{"compound": "α-V2O5", "method": "r2SCAN+U", "ρ_calc [g/cc]": 3.38, "measured": "density = 3.357 g/cm³"}
{"compound": "Sb14Te13S8", "space_group": "R-3", "method": "r2SCAN+rVV10", "ρ_calc [g/cc]": 5.76, "energy relative to competing phases [meV per atom]": 23, "E_coh [eV/atom]": 2.93}